YbOs₂Si (space group Cmcm, #63) by r²SCAN → maximum local moment m_max 0.28 μB, volume magnetization μ_0M 0.00 T, magnitude of the spin polarisation P at the Fermi energy 0.0 %, ferromagnetic stabilization energy relative to the lowest competing magnetic order -1 meV per magnetic atom
Na2Se (space group P-62m) by r²SCAN → mass density 2.92 g cm⁻³, energy above the lowest-energy combination of other phases 36 meV atom⁻¹, atomisation energy per atom 2.79 eV per atom [expt.: Na2Se (C1, Fm-3m): density = 2.625 g/cm³; Na2Se (Fm-3m): cohesive energy = 2.72 eV per atom (heats of formation)]
EuNi₂P₂ (space group I4/mmm, #139) by r²SCAN → mass density 7.52 g cm⁻³, atomisation energy per atom 4.62 eV per atom, electronic density of states at the Fermi level N(E_F) 0.62 per eV per atom [expt.: density = 7.49 g/cm³ (ThCr2Si2 type, X-ray density, X-ray diffraction)]
Li3Mn2BeP3 (space group Cm), transition: Curie by r²SCAN+rVV10 fit to orders, mean field → T_C^MFA (total-energy mapping) 1671 K